cleavage of oxygen from surface-bound MoOBr2, with MoBr2 and O both staying adsorbed, on tetragonal MoSi2(112) terminated by silicon by harmonic transition-state theory on RPBE//rev-vdW-DF2 → log10 of the forward rate constant in s⁻¹ at 200 °C 10.0, log10 of the forward rate constant in s⁻¹ at 300 °C 10.5, log10 of the forward rate constant in s⁻¹ at 400 °C 10.8, log10 of the reverse rate coefficient in s⁻¹ per surface site at 300 °C, for unit coverages of the reacting species 4.1
the reaction Ti(NH)Cl2* → TiCl2* + NH* on N/Ti-terminated TiN(100) by harmonic transition-state theory on optB88-vdW//rev-vdW-DF2 (remark: the same calculation in rev-vdW-DF2 missed its lab check on barriers; the barrier may be too low, as DFT didn't follow the whole path) → log10 of the forward rate constant in s⁻¹ at 200 °C -14.7, log10 of the forward rate constant in s⁻¹ at 300 °C -9.9, log10 of the forward rate constant in s⁻¹ at 400 °C -6.6, log10 of the reverse rate coefficient in s⁻¹ per surface site at 300 °C, for unit coverages of the reacting species 5.9
the reaction Al(Me-amd)(C2H5)* → Al(C2H5)* + Me-amd* on Al/Ir-terminated IrAl(110), Me-amd: N,N'-dimethylacetamidinate by harmonic transition-state theory on optB88-vdW//rev-vdW-DF2 (remark: the same calculation in rev-vdW-DF2 missed its lab check on barriers; the saddle has no imaginary mode on a rigid slab) → log10 of the forward rate constant in s⁻¹ at 200 °C 10.4, log10 of the forward rate constant in s⁻¹ at 300 °C 10.9, log10 of the forward rate constant in s⁻¹ at 400 °C 11.2, log10 of the reverse rate coefficient in s⁻¹ per surface site at 300 °C, for unit coverages of the reacting species 10.6
elementary step CHCHCH* + * → C2H2* + CH* on Si-terminated NiSi2(111) by harmonic transition-state theory on RPBE//rev-vdW-DF2 → log10 of the forward rate constant in s⁻¹ at 200 °C -12.8, log10 of the forward rate constant in s⁻¹ at 300 °C -8.3, log10 of the forward rate constant in s⁻¹ at 400 °C -5.1, log10 of the reverse rate coefficient in s⁻¹ per surface site at 300 °C, for unit coverages of the reacting species 2.2
surface reaction Ir(CH2CHCHCH2)(ads) + O(ads) → Ir(CH2CHCCH2)(ads) + OH(ads) on Ir(211) by harmonic transition-state theory on RPBE//rev-vdW-DF2 → log10 of the forward rate constant in site⁻¹ s⁻¹ at 200 °C and unit coverages -5.5, log10 of the forward rate constant in site⁻¹ s⁻¹ at 300 °C and unit coverages -2.3, log10 of the forward rate constant in site⁻¹ s⁻¹ at 400 °C and unit coverages 0.0, log10 of the reverse rate coefficient in s⁻¹ per surface site at 300 °C, for unit coverages of the reacting species 2.8
*PF2 → *PF + *F over Co(0001) by harmonic transition-state theory on RPBE//rev-vdW-DF2 → log10 of the forward rate constant in s⁻¹ at 200 °C 3.8, log10 of the forward rate constant in s⁻¹ at 300 °C 5.4, log10 of the forward rate constant in s⁻¹ at 400 °C 6.5, log10 of the reverse rate coefficient in s⁻¹ per surface site at 300 °C, for unit coverages of the reacting species 6.1
MoO_ads → Mo_ads + O_ads on the (110) surface of molybdenum by harmonic transition-state theory on RPBE//rev-vdW-DF2 → log10 of the forward rate constant in s⁻¹ at 200 °C 11.0, log10 of the forward rate constant in s⁻¹ at 300 °C 11.2, log10 of the forward rate constant in s⁻¹ at 400 °C 11.4, log10 of the reverse rate coefficient in s⁻¹ per surface site at 300 °C, for unit coverages of the reacting species 6.5
the reaction Al(C2H5)(Cp)* → Al(Cp)* + C2H5* on Al/Co-terminated CoAl(110) by harmonic transition-state theory on optB88-vdW//rev-vdW-DF2 (remark: the same calculation in rev-vdW-DF2 missed its lab check on barriers) → log10 of the forward rate constant in s⁻¹ at 200 °C 0.2, log10 of the forward rate constant in s⁻¹ at 300 °C 2.2, log10 of the forward rate constant in s⁻¹ at 400 °C 3.6, log10 of the reverse rate coefficient in s⁻¹ per surface site at 300 °C, for unit coverages of the reacting species 3.7
reaction AlH2(Me-amd)* → AlH(Me-amd)* + H* on Ru(0001), Me-amd: N,N'-dimethylacetamidinate by harmonic transition-state theory on rev-vdW-DF2 (remark: this method missed its lab check on barriers) → log10 of the forward rate constant in s⁻¹ at 200 °C 13.0, log10 of the forward rate constant in s⁻¹ at 300 °C 13.1, log10 of the forward rate constant in s⁻¹ at 400 °C 13.1, log10 of the reverse rate coefficient in s⁻¹ per surface site at 300 °C, for unit coverages of the reacting species 12.4, log10 γ at 300 °C, γ = reaction probability per gas-surface collision 0.0
SiH3F* dissociation to SiH2F* + H* on Si-terminated PtSi(011) (cell axes ordered b < a < c) by harmonic transition-state theory on RPBE//rev-vdW-DF2 (remark: the reactant is unbound in this method, so this means little) → log10 of the forward rate constant in s⁻¹ at 200 °C 7.1, log10 of the forward rate constant in s⁻¹ at 300 °C 7.9, log10 of the forward rate constant in s⁻¹ at 400 °C 8.4
reaction NiCp(NO)* → Ni(NO)* + (Cp)* on Al/Ni-terminated NiAl(110) by harmonic transition-state theory on RPBE//rev-vdW-DF2 → log10 of the forward rate constant in s⁻¹ at 200 °C -7.5, log10 of the forward rate constant in s⁻¹ at 300 °C -4.0, log10 of the forward rate constant in s⁻¹ at 400 °C -1.5, log10 of the reverse rate coefficient in s⁻¹ per surface site at 300 °C, for unit coverages of the reacting species 3.2, log10 γ at 300 °C, γ = reaction probability per gas-surface collision -16.9
dissociation of adsorbed Ta(HCl)NCl2 to adsorbed TaNCl2 and HCl on N-terminated ε-TaN(10-11) by harmonic transition-state theory on rev-vdW-DF2 (remark: this method missed its lab check on barriers; freeing the products takes more than this barrier; no saddle was found on the path; a reactant or product has no intact minimum) → log10 of the forward rate constant in s⁻¹ at 200 °C 12.9, log10 of the forward rate constant in s⁻¹ at 300 °C 13.0, log10 of the forward rate constant in s⁻¹ at 400 °C 13.1
elementary step CH3CH(ad) → CH3(ad) + CH(ad) on TiSi(210) terminated by Si atoms (axis order b < c < a) by harmonic transition-state theory on rev-vdW-DF2 (remark: this method missed its lab check on barriers) → log10 of the forward rate constant in s⁻¹ at 200 °C -3.5, log10 of the forward rate constant in s⁻¹ at 300 °C -0.4, log10 of the forward rate constant in s⁻¹ at 400 °C 1.8, log10 of the reverse rate coefficient in s⁻¹ per surface site at 300 °C, for unit coverages of the reacting species 3.5
reaction hfac* → CF2C(O)CHC(CF3)O* + F* on Al-terminated θ-CuAl2(001), hfac: hexafluoroacetylacetonate by harmonic transition-state theory on rev-vdW-DF2 (remark: this method missed its lab check on barriers; the surface itself rearranges) → log10 of the forward rate constant in s⁻¹ at 200 °C 9.0, log10 of the forward rate constant in s⁻¹ at 300 °C 9.8, log10 of the forward rate constant in s⁻¹ at 400 °C 10.4
elementary step CH2NH2* + * → CH2* + NH2* on Al-terminated Al3Ti(110) by harmonic transition-state theory on RPBE//rev-vdW-DF2 → log10 of the forward rate constant in s⁻¹ at 200 °C -0.5, log10 of the forward rate constant in s⁻¹ at 300 °C 2.0, log10 of the forward rate constant in s⁻¹ at 400 °C 3.8, log10 of the reverse rate coefficient in s⁻¹ per surface site at 300 °C, for unit coverages of the reacting species -4.4
acetylacetonate release SiIOC(CH3)(CHC(CH3)(O))* → acac* + SiI* on mixed Ni/Si-terminated NiSi(111), acac: acetylacetonate by harmonic transition-state theory on rev-vdW-DF2 (remark: this method missed its lab check on barriers; the barrier may be too low, as DFT didn't follow the whole path) → log10 of the forward rate constant in s⁻¹ at 200 °C 8.4, log10 of the forward rate constant in s⁻¹ at 300 °C 9.4, log10 of the forward rate constant in s⁻¹ at 400 °C 10.1, log10 of the reverse rate coefficient in s⁻¹ per surface site at 300 °C, for unit coverages of the reacting species 3.0
dissociation of adsorbed SiClF3 into adsorbed SiF3 and Cl on the Co/Si-terminated CoSi(100) surface by harmonic transition-state theory on r2SCAN+rVV10//rev-vdW-DF2 (remark: the same calculation in rev-vdW-DF2 missed its lab check on barriers; DFT didn't follow the whole path; the slab's lower magnetic state isn't used) → log10 of the forward rate constant in s⁻¹ at 200 °C 7.5, log10 of the forward rate constant in s⁻¹ at 300 °C 8.3, log10 of the forward rate constant in s⁻¹ at 400 °C 8.9, log10 of the reverse rate coefficient in s⁻¹ per surface site at 300 °C, for unit coverages of the reacting species -0.4, log10 γ at 300 °C, γ = reaction probability per gas-surface collision -3.3
the reaction SiCl3N(CH3)2* → N(CH3)2* + SiCl3* on Si-terminated IrSi(011) (axes b < a < c) by harmonic transition-state theory on optB88-vdW//rev-vdW-DF2 (remark: the same calculation in rev-vdW-DF2 missed its lab check on barriers; only an estimate, as no saddle converged; further bonds break past the saddle) → log10 of the forward rate constant in s⁻¹ at 200 °C 8.3, log10 of the forward rate constant in s⁻¹ at 300 °C 9.0, log10 of the forward rate constant in s⁻¹ at 400 °C 9.5, log10 of the reverse rate coefficient in s⁻¹ per surface site at 300 °C, for unit coverages of the reacting species -1.3, log10 γ at 300 °C, γ = reaction probability per gas-surface collision -0.5
*Mo(NH3)(CO) → *Mo(NH3) + *CO on β-Mo2N(001) (Mo/N-terminated) by harmonic transition-state theory on rev-vdW-DF2 (remark: this method missed its lab check on barriers) → log10 of the forward rate constant in s⁻¹ at 200 °C 7.8, log10 of the forward rate constant in s⁻¹ at 300 °C 8.7, log10 of the forward rate constant in s⁻¹ at 400 °C 9.3, log10 of the reverse rate coefficient in s⁻¹ per surface site at 300 °C, for unit coverages of the reacting species 8.2
the reaction CH3* + O* → CH2* + OH* on Rh(111) by harmonic transition-state theory on rev-vdW-DF2 (remark: this method missed its lab check on barriers) → log10 of the forward rate constant in site⁻¹ s⁻¹ at 200 °C and unit coverages 0.4, log10 of the forward rate constant in site⁻¹ s⁻¹ at 300 °C and unit coverages 2.6, log10 of the forward rate constant in site⁻¹ s⁻¹ at 400 °C and unit coverages 4.2, log10 of the reverse rate coefficient in s⁻¹ per surface site at 300 °C, for unit coverages of the reacting species 3.2
reaction Cu(iPr-amd)* → Cu(CH3CH(CH3)NC(CH3)NC(CH3)CH3)* + H* on Cu(111), iPr-amd: N,N'-diisopropylacetamidinate by harmonic transition-state theory on optB88-vdW//rev-vdW-DF2 (remark: the same calculation in rev-vdW-DF2 missed its lab check on barriers) → log10 of the forward rate constant in s⁻¹ at 200 °C 6.4, log10 of the forward rate constant in s⁻¹ at 300 °C 7.6, log10 of the forward rate constant in s⁻¹ at 400 °C 8.5, log10 of the reverse rate coefficient in s⁻¹ per surface site at 300 °C, for unit coverages of the reacting species 5.1, log10 γ at 300 °C, γ = reaction probability per gas-surface collision 0.0
*CH3C(O)NCH2 → *CH3C(O)NCH + *H over Ni(111) by harmonic transition-state theory on rev-vdW-DF2 (remark: this method missed its lab check on barriers) → log10 of the forward rate constant in s⁻¹ at 200 °C 7.3, log10 of the forward rate constant in s⁻¹ at 300 °C 8.4, log10 of the forward rate constant in s⁻¹ at 400 °C 9.1, log10 of the reverse rate coefficient in s⁻¹ per surface site at 300 °C, for unit coverages of the reacting species 7.7, log10 γ at 300 °C, γ = reaction probability per gas-surface collision 0.0
the reaction ScCp2Cl* → ScCpCl* + (Cp)* on Al/Sc-terminated Al3Sc(111) by harmonic transition-state theory on r2SCAN+rVV10//rev-vdW-DF2 (remark: the same calculation in rev-vdW-DF2 missed its lab check on barriers; DFT didn't follow the whole path) → log10 of the forward rate constant in s⁻¹ at 200 °C 10.0, log10 of the forward rate constant in s⁻¹ at 300 °C 10.4, log10 of the forward rate constant in s⁻¹ at 400 °C 10.7, log10 of the reverse rate coefficient in s⁻¹ per surface site at 300 °C, for unit coverages of the reacting species 2.9, log10 γ at 300 °C, γ = reaction probability per gas-surface collision 0.0
dissociation of adsorbed SiH2Cl2 into adsorbed SiH2Cl and Cl on the Si/Ti-terminated Ti5Si3(0001) surface by harmonic transition-state theory on RPBE//rev-vdW-DF2 (remark: its magnetic state may differ from rev-vdW-DF2's; the program warned about an electronic state; the barrier may be too low, as DFT didn't follow the whole path; it probably has a faster way to split) → log10 of the forward rate constant in s⁻¹ at 200 °C 12.3, log10 of the forward rate constant in s⁻¹ at 300 °C 12.4, log10 of the forward rate constant in s⁻¹ at 400 °C 12.5, log10 of the reverse rate coefficient in s⁻¹ per surface site at 300 °C, for unit coverages of the reacting species 0.5, log10 γ at 300 °C, γ = reaction probability per gas-surface collision 0.0